Simulation summary

[rev-vdW-DF2] the reaction Al(N(CH3)2)Cl* → Al(N(CH3)2)* + Cl* on Al/Cu-terminated η2-CuAl(001) (axes b < c < a): Al-Cl distance in the transition state (breaking bond) = 3.11 Å, magnitude of the transition state's imaginary frequency (rigid slab) = 72 cm-1, net Bader charge on the adsorbate in the transition state = -1.10 e, zero-point correction to the forward barrier = -0.02 eV